Computed values

According to r²SCAN, wurtzite GaN with Yb on 25% of the cation sites (stress-free, one quasi-random Ga36Yb12N48 cell, single domain) (remark: not checked against measurements) has a stress-form piezoelectric constant (e33) of 1.52 C m⁻², a stress-form piezoelectric constant (e31) of -0.56 C m⁻², a stress-form piezoelectric constant (e15) of -0.28 C m⁻² and an e31,f of -1.25 C m⁻².

At the r²SCAN level, wurtzite AlN with Zn on 8.33% of the cation sites and V on 4.17% of the cation sites (stress-free, one quasi-random Al42Zn4V2N48 cell, single domain) (remark: not checked against measurements) shows a stress-form piezoelectric constant (e33) of 1.36 C m⁻², a stress-form piezoelectric constant (e31) of -0.53 C m⁻², a stress-form piezoelectric constant (e15) of -0.27 C m⁻² and an e31,f of -0.94 C m⁻².

According to GGA-PBEsol, wz-GaN with a cation-site Yb concentration of 4.17% (0 GPa, Ga46Yb2N48 quasirandom supercell, single configuration, one polar domain) (remark: not checked against measurements) has a stress-form piezoelectric constant (e33) of 0.84 C m⁻², a stress-form piezoelectric constant (e31) of -0.44 C m⁻², a stress-form piezoelectric constant (e15) of -0.30 C m⁻² and an e31,f of -0.68 C m⁻².

According to r2SCAN+rVV10, wurtzite Al0.75Sc0.25N with Ca on 2.08% of the cation sites and Zr on 2.08% of the cation sites (stress-free, one quasi-random Al34Sc12ZrCaN48 cell, single domain) (remark: not checked against measurements) has a stress-form piezoelectric constant (e33) of 2.22 C m⁻², a stress-form piezoelectric constant (e31) of -0.70 C m⁻², a stress-form piezoelectric constant (e15) of -0.30 C m⁻² and an e31,f of -1.88 C m⁻².

At the GGA-PBEsol level, wz-AlN:Ga,La with 4.17% Ga and 4.17% La as percentages of all cation sites (0 GPa, Al44Ga2La2N48 quasirandom supercell, single configuration, one polar domain) (remark: not checked against measurements) shows a stress-form piezoelectric constant (e33) of 1.57 C m⁻², a stress-form piezoelectric constant (e31) of -0.61 C m⁻², a stress-form piezoelectric constant (e15) of -0.45 C m⁻² and an e31,f of -1.12 C m⁻².

At the DFT-LDA level, polar orthorhombic (Pca21) ZrO2 with Ge on 6.25% of the cation sites ((111) film at +2% biaxial strain, one quasi-random Zr30Ge2O64 cell, single domain, axis 1 the long one and 3 along the polarization as counted from fluorite) (remark: not checked against measurements) shows a stress-form piezoelectric constant (e33) of -2.13 C m⁻², a stress-form piezoelectric constant (e31) of -2.05 C m⁻², a stress-form piezoelectric constant (e32) of -2.41 C m⁻², a stress-form piezoelectric constant (e15) of -0.30 C m⁻² and a stress-form piezoelectric constant (e24) of 1.10 C m⁻².

According to DFT-LDA, Lu/Ta co-substituted Pca2₁ HfO2 (Lu on 6.25% of cation sites, Ta on 6.25% of cation sites) (cell and ions relaxed to zero stress, single Hf28Lu2Ta2O64 SQS cell, single-domain state, 1 along the long axis, 3 along P measured from the fluorite phase) (remark: not checked against measurements) has a stress-form piezoelectric constant (e33) of -1.45 C m⁻², a stress-form piezoelectric constant (e31) of -1.31 C m⁻², a stress-form piezoelectric constant (e32) of -1.34 C m⁻², a stress-form piezoelectric constant (e15) of -0.16 C m⁻² and a stress-form piezoelectric constant (e24) of 0.73 C m⁻².

At the DFT-LDA level, ZrO2 (Pca2₁) ((111) film with ε_xx = ε_yy = +1% in the film plane, monodomain, index 1 for the long axis, index 3 for the polarization direction relative to fluorite) (remark: not checked against measurements) shows a stress-form piezoelectric constant (e33) of -1.64 C m⁻², a stress-form piezoelectric constant (e31) of -1.43 C m⁻², a stress-form piezoelectric constant (e32) of -1.73 C m⁻², a stress-form piezoelectric constant (e15) of -0.23 C m⁻² and a stress-form piezoelectric constant (e24) of 0.79 C m⁻².

At the r2SCAN+rVV10 level, vacancy-compensated Zn-doped Pca2₁ Hf0.5Zr0.5O2, Zn on 3.12% of cation sites and vacancies on 1.56% of O sites ((001) thin film under -2% epitaxial strain, equal biaxial, one Zr16Hf15ZnO63 SQS supercell, single-domain, Cartesian 1 along the longest lattice vector of the polar cell, 3 along +P with fluorite as the zero of polarization) (remark: not checked against measurements) shows a stress-form piezoelectric constant (e33) of -0.77 C m⁻², a stress-form piezoelectric constant (e31) of -0.78 C m⁻², a stress-form piezoelectric constant (e32) of -1.87 C m⁻², a stress-form piezoelectric constant (e15) of -0.04 C m⁻² and a stress-form piezoelectric constant (e24) of 0.80 C m⁻².

According to HSE, polar orthorhombic HfO2 whose cation sites are 12.5% La and 6.25% Ti, with 3.12% of the O sites vacant to compensate (cell and ions relaxed to zero stress, single Hf26La4Ti2O62 SQS cell, single-domain state, 1 along the long axis, 3 along P measured from the fluorite phase) (remark: not checked against measurements; the polar phase is strongly distorted; functionals disagree widely) has a stress-form piezoelectric constant (e33) of -1.08 C m⁻².

At the GGA-PBEsol level, wurtzite Al0.83Sc0.17N:O with 6.25% anion-site substitution and 2.08% of cation sites vacant for charge compensation (0 GPa, Al39Sc8N45O3 quasirandom supercell, single configuration, one polar domain) (remark: not checked against measurements) shows a stress-form piezoelectric constant (e33) of 2.33 C m⁻², a stress-form piezoelectric constant (e31) of -0.69 C m⁻², a stress-form piezoelectric constant (e15) of -0.29 C m⁻² and an e31,f of -1.84 C m⁻².

At the r²SCAN level, vacancy-compensated Sr-doped Pca2₁ Hf0.5Zr0.5O2, Sr on 3.12% of cation sites and vacancies on 1.56% of O sites ((111) thin film under 0% epitaxial strain, equal biaxial, one Zr16Hf15SrO63 SQS supercell, single-domain, Cartesian 1 along the longest lattice vector of the polar cell, 3 along +P with fluorite as the zero of polarization) (remark: not checked against measurements) shows a stress-form piezoelectric constant (e33) of -1.32 C m⁻², a stress-form piezoelectric constant (e31) of -1.69 C m⁻², a stress-form piezoelectric constant (e32) of -1.70 C m⁻², a stress-form piezoelectric constant (e15) of -0.29 C m⁻² and a stress-form piezoelectric constant (e24) of 0.60 C m⁻².

At the GGA-PBEsol level, vacancy-compensated Y-doped Pca2₁ Hf0.5Zr0.5O2, Y on 6.25% of cation sites and vacancies on 1.56% of O sites ((001) thin film under +3% epitaxial strain, equal biaxial, one Hf15Zr15Y2O63 SQS supercell, single-domain, Cartesian 1 along the longest lattice vector of the polar cell, 3 along +P with fluorite as the zero of polarization) (remark: not checked against measurements) shows a stress-form piezoelectric constant (e33) of -2.32 C m⁻², a stress-form piezoelectric constant (e31) of -3.70 C m⁻², a stress-form piezoelectric constant (e32) of -2.25 C m⁻², a stress-form piezoelectric constant (e15) of -0.74 C m⁻² and a stress-form piezoelectric constant (e24) of 0.33 C m⁻².

At the r²SCAN level, polar orthorhombic (Pca21) HfO2 with Sr on 3.12% of the cation sites and compensating vacancies on 1.56% of the O sites ((111) film at 0% biaxial strain, one quasi-random Hf31SrO63 cell, single domain, axis 1 the long one and 3 along the polarization as counted from fluorite) (remark: not checked against measurements) shows a stress-form piezoelectric constant (e33) of -1.27 C m⁻², a stress-form piezoelectric constant (e31) of -1.73 C m⁻², a stress-form piezoelectric constant (e32) of -1.54 C m⁻², a stress-form piezoelectric constant (e15) of -0.30 C m⁻² and a stress-form piezoelectric constant (e24) of 0.54 C m⁻².

At the GGA-PBEsol level, polar orthorhombic (Pca21) ZrO2 with La on 3.12% of the cation sites, Y on 3.12% of the cation sites and compensating vacancies on 1.56% of the O sites (stress-free, one quasi-random Zr30LaYO63 cell, single domain, axis 1 the long one and 3 along the polarization as counted from fluorite) (remark: not checked against measurements) shows a stress-form piezoelectric constant (e33) of -1.60 C m⁻², a stress-form piezoelectric constant (e31) of -1.36 C m⁻², a stress-form piezoelectric constant (e32) of -1.87 C m⁻², a stress-form piezoelectric constant (e15) of -0.22 C m⁻² and a stress-form piezoelectric constant (e24) of 0.72 C m⁻².

According to r²SCAN, vacancy-compensated Ca-doped Pca2₁ HfO2, Ca on 3.12% of cation sites and vacancies on 1.56% of O sites ((111) thin film under +2% epitaxial strain, equal biaxial, one Hf31CaO63 SQS supercell, single-domain, Cartesian 1 along the longest lattice vector of the polar cell, 3 along +P with fluorite as the zero of polarization) (remark: not checked against measurements) has a stress-form piezoelectric constant (e33) of -1.31 C m⁻², a stress-form piezoelectric constant (e31) of -2.70 C m⁻², a stress-form piezoelectric constant (e32) of -1.70 C m⁻², a stress-form piezoelectric constant (e15) of -0.49 C m⁻² and a stress-form piezoelectric constant (e24) of 0.53 C m⁻².

At the GGA-PBEsol level, wurtzite Al0.75Sc0.25N with Hf on 4.17% of the cation sites and C on 4.17% of the anion sites (0 GPa, Al34Sc12Hf2C2N46 quasirandom supercell, single configuration, one polar domain) (remark: not checked against measurements) shows a stress-form piezoelectric constant (e33) of 2.70 C m⁻², a stress-form piezoelectric constant (e31) of -0.80 C m⁻², a stress-form piezoelectric constant (e15) of -0.24 C m⁻² and an e31,f of -2.53 C m⁻².

At the DFT-LDA level, Si-doped polar orthorhombic Hf0.5Zr0.5O2 (Pca2₁) with Si on 6.25% of cation sites ((111) thin film under -1% epitaxial strain, equal biaxial, one Hf15Zr15Si2O64 SQS supercell, single-domain, Cartesian 1 along the longest lattice vector of the polar cell, 3 along +P with fluorite as the zero of polarization) (remark: not checked against measurements) shows a stress-form piezoelectric constant (e33) of -2.14 C m⁻², a stress-form piezoelectric constant (e31) of -1.67 C m⁻², a stress-form piezoelectric constant (e32) of -1.80 C m⁻², a stress-form piezoelectric constant (e15) of -0.32 C m⁻² and a stress-form piezoelectric constant (e24) of 1.15 C m⁻².

According to DFT-LDA, wurtzite AlN with Lu on 16.7% of the cation sites (stress-free, one quasi-random Al40Lu8N48 cell, single domain) (remark: not checked against measurements) has a stress-form piezoelectric constant (e33) of 2.01 C m⁻², a stress-form piezoelectric constant (e31) of -0.75 C m⁻², a stress-form piezoelectric constant (e15) of -0.35 C m⁻² and an e31,f of -1.67 C m⁻².

At the r²SCAN level, vacancy-compensated Ba-doped Pca2₁ HfO2, Ba on 6.25% of cation sites and vacancies on 3.12% of O sites (cell and ions relaxed to zero stress, single Hf30Ba2O62 SQS cell, single-domain state, 1 along the long axis, 3 along P measured from the fluorite phase) (remark: not checked against measurements) shows a stress-form piezoelectric constant (e33) of -1.36 C m⁻², a stress-form piezoelectric constant (e31) of -1.89 C m⁻², a stress-form piezoelectric constant (e32) of -1.84 C m⁻², a stress-form piezoelectric constant (e15) of -0.45 C m⁻² and a stress-form piezoelectric constant (e24) of 0.41 C m⁻².

According to HSE, Pca2₁ Hf0.25Zr0.75O2 with an uncompensated oxygen-vacancy concentration of 4.69% of the O sublattice (cell and ions relaxed to zero stress, single Zr24Hf8O61 SQS cell, single-domain state, 1 along the long axis, 3 along P measured from the fluorite phase) (remark: not checked against measurements) has a stress-form piezoelectric constant (e33) of -1.82 C m⁻², a stress-form piezoelectric constant (e31) of -1.65 C m⁻², a stress-form piezoelectric constant (e32) of -1.60 C m⁻², a stress-form piezoelectric constant (e15) of -0.26 C m⁻² and a stress-form piezoelectric constant (e24) of 0.61 C m⁻².

According to r2SCAN+rVV10, wz-ZnO ((0001) film, -2% biaxial strain, single-domain) (remark: not checked against measurements) has a stress-form piezoelectric constant (e33) of 1.10 C m⁻², a stress-form piezoelectric constant (e31) of -0.81 C m⁻², a stress-form piezoelectric constant (e15) of -0.62 C m⁻² and an e31,f of -1.34 C m⁻².

According to HSE, wurtzite GaN with Zn on 12.5% of the cation sites and Zr on 12.5% of the cation sites (stress-free, one quasi-random Ga36Zn6Zr6N48 cell, single domain) (remark: not checked against measurements) has a stress-form piezoelectric constant (e33) of 1.58 C m⁻², a stress-form piezoelectric constant (e31) of -0.58 C m⁻², a stress-form piezoelectric constant (e15) of -0.26 C m⁻² and an e31,f of -1.20 C m⁻².

At the r2SCAN+rVV10 level, wurtzite AlN with Sc on 16.7% of the cation sites ((0001) film at -2% biaxial strain, one quasi-random Al40Sc8N48 cell, single domain) (remark: not checked against measurements) shows a stress-form piezoelectric constant (e33) of 1.46 C m⁻², a stress-form piezoelectric constant (e31) of -0.76 C m⁻², a stress-form piezoelectric constant (e15) of -0.44 C m⁻² and an e31,f of -1.31 C m⁻².